Crystal	Case	Theory	Remark	Area-normalised energy barrier to interlayer sliding [meV Å⁻²]	2D elastic stiffness constant C11 of the monolayer [N/m]	2D elastic stiffness constant C12 of the monolayer [N/m]
bilayer of GaSe-type GaInS2 (S-Ga-In-S from the bottom) on GaSe-type GaInS2 (S-In-Ga-S from the bottom) sliding from AbbA BccB to AbbA CaaC stacking	stacking listed bottom to top, anions in uppercase	r²SCAN+rVV10	not checked against measurements	1.430	77.9	22.3